Calculated properties

* GaAsSe₄ in #112: r2SCAN+D3(BJ) calculated E_gap 1.30 eV